Computed values

| formula | theory | result |
|---|---|---|
| As for Si in plane 1 (site 1, with 3 Ge and 1 Si as neighbours) at a contact of amorphous Ti0.50(Si,Ge)0.50 on Si0.5Ge0.5, sample 15 | HSE06 (VASP, unrelaxed) | segregation energy from the bulk -0.91 eV; shift of the electron barrier -0.650 eV |
| boron replacing silicon at site 1 (surrounded by 3 Co and 2 Si) in atomic plane 1 of sample 1 of an amorphous Co0.50Si0.50 contact on silicon | HSE06 (our DFT code, unrelaxed, k points: 2, spin: True) | segregation energy from the bulk -0.63 eV; shift of the electron barrier 0.04 eV |
| O-doped Cu Σ5(100) twist GB (interstitial site 2) | r2SCAN (our DFT code, on a learned potential's structure, mesh ang: 28, transmission mesh ang: 130) | specific resistance 0.51 fΩ m² |
| a-Ti0.50(Si,Ge)0.50/Si0.5Ge0.5 contact sample #2 with Si-site Ga (plane 2, site #2, neighbors 1 × Ti, 2 × Ge, 2 × Si) | HSE06 + SOC | segregation energy from the bulk -1.10 eV; shift of the electron barrier 0.132 eV |
| oxygen on Os(0001), after 100 L of O2 at 300 K | kinetic Monte Carlo on the mean of r2SCAN and BEEF-vdW | oxygen coverage 0.63 ML |
| the insertion of SiHCl into FH2Si-NH2 | CCSD(T) at the basis limit | insertion barrier -24.42 kJ/mol; reaction energy -162.04 kJ/mol |
| a Σ19(331) grain boundary in Ir with F in hole 1 | r2SCAN (CP2K, on a learned potential's structure, mesh ang: 28, transmission mesh ang: 130) | specific resistance 0.885 fΩ m² |
| a (10-13) grain boundary in Ru with C for its roomy atom | HSE06 (VASP, on a learned potential's structure, mesh ang: 24) | segregation energy per defect 1.28 eV; boundary energy 1.88 J/m² |
| O/Ni(111) system after a total O2 exposure of 3 L at T = 350 K | kinetic Monte Carlo on PET-MAD (a learned potential) | oxygen coverage 0.47 ML |
| P substituting for Si in plane 3 (site 1, 4 Si neighbors) at the a-Pt0.50Si0.50/Si interface, sample 2 | HSE06 + SOC | segregation energy from the bulk -1.13 eV; shift of the electron barrier -0.669 eV |
| a Σ5(210) grain boundary in Ir with S for its roomy atom | DFT-r2SCAN | segregation energy per defect -2.32 eV; excess volume 1.54 Å |
| substitutional P at the Ge site with 3 Ti and 2 Si neighbours (site 5) in the amorphous layer of the a-Ti0.33(Si,Ge)0.67/Si0.5Ge0.5 contact (sample 3) | r2SCAN (VASP, relaxed) | segregation energy from the bulk -1.32 eV; shift of the electron barrier 0.01 eV; volume added by the dopant -2.53 Å³ |
| B_Ge at the a-Ti0.62(Si,Ge)0.38/Si0.5Ge0.5 contact (plane 2, site 2, 2 Ge + 2 Si neighbours, sample 1) | HSE06 (our DFT code, unrelaxed, k points: 2) | segregation energy from the bulk -0.2 eV; shift of the electron barrier 0.345 eV |
| Σ27(552) grain boundary in W (structure 2) with F substituted at the loose site and H at the tight site | DFT-r2SCAN | segregation energy per defect -0.78 eV; boundary energy 2.27 J/m²; excess volume 0.869 Å; specific resistance 1.771 fΩ m² |
| Al for Si in plane 2 (site 2, with 2 Ge and 2 Si as neighbours) at a contact of amorphous Ti0.50(Si,Ge)0.50 on Si0.5Ge0.5, sample 3 | r2SCAN (our DFT code, on VASP's structure, k points: 4) | segregation energy from the bulk -0.52 eV; shift of the electron barrier 0.220 eV |
| model B of the Si(110)–SiO2 interface with one silicon atom moving along the O–Si⁴⁺–O unit around site 9 (Si–O–Si = 130° and 122°) | PET-MAD (a learned potential) | formation energy relative to the atom in crystalline Si 3.74 eV; energy change in the hop -1.29 eV |
| O-covered W–Mo–W(110) surface under a strain of +1% | RPA (VASP, free layers: 2, k points: 12, layers: 4) | O adsorption energy from 1/2 to 1 ML -3.68 eV |
| a Σ3(112) grain boundary in Cu with its tight atom taken out | DFT-r2SCAN | excess volume 0.125 Å; specific resistance 0.108 fΩ m² |
| a Σ5(210) grain boundary in Cu, second form, with C in hole 1 and O in hole 2 and O in hole 3 and C for its roomy atom | DFT-r2SCAN | segregation energy per defect -1.14 eV; boundary energy -1.45 J/m²; excess volume 1.46 Å; specific resistance 2.088 fΩ m² |
| Mo Σ3(111) grain boundary with O substituted at the loose site | LDA (CP2K, on a learned potential's structure, mesh ang: 28, transmission mesh ang: 130) | specific resistance 0.874 fΩ m² |
| Sb_Ge at the a-Ni0.50(Si,Ge)0.50/Si0.5Ge0.5 interface (layer 3, site 4, neighbors: 4 Si, sample 2) | DFT-r2SCAN | volume added by the dopant 7.83 Å³; energy left once the dopant is taken out -0.0028 eV; volume change left once the dopant is taken out, in size 0.049 Å³ |
| elimination of CO2 from F2(HO)Si-OCOF | B3LYP-D4 (Psi4) | reaction energy -1.017 eV |
| Mo Σ5(310) GB + S_i (site 1) + S_i (site 3) | PET-MAD (a learned potential) | segregation energy per defect -2.13 eV; excess volume 1.78 Å |
| (10-11) Ru GB with O solute in interstitial void 3 | DFT-r2SCAN | segregation energy per defect -0.63 eV; boundary energy -0.19 J/m²; excess volume 0.630 Å; specific resistance 0.664 fΩ m² |